Q: What does r²SCAN give for the substitutional Cl-F pair (both on Cu sites) in cubic copper in Fm3̄m (108-site supercell, 2.67 Å apart, on lattice sites 2.53 Å apart, sharing no host neighbours)?
A: The minimum F-Cu distance is 2.06 angstrom and the F off-site displacement is 0.62 angstrom.